Calculated properties

We ran SevenNet-l3i5 (machine-learned potential) on Sr3Y2Ag2O5Se2 in I4/mmm, #139 and found that its c44 is 22.25 GPa, its isotropic Poisson ratio (VRH) is 0.353, its longitudinal wave speed c_L in a polycrystal is 4.346 km s⁻¹, its transverse elastic wave velocity in the polycrystal is 2.069 km s⁻¹ and its θ_D from elastic constants is 257.9 K.
We ran PET-OMat-S+D3(BJ) (machine-learned potential) on AlPSiS in P3m1 and found that its c44 is 15.04 GPa and its isotropic Poisson ratio (VRH) is 0.223.
We ran DFT (LDA) on Sc2AgSn in Fm-3m, #225 and found that its c44 is 59.12 GPa and its isotropic Poisson ratio (VRH) is 0.355.
When CaHgAsCl in R-3m, #166 is calculated with rVV10, the c44 is 9.48 GPa and the isotropic Poisson ratio (VRH) is 0.365.